Simulation summary

BiNaF6 in R-3, rhombohedral, anion: F; r²SCAN; energy change on hydrolysis to give HF -1.62 eV per H₂O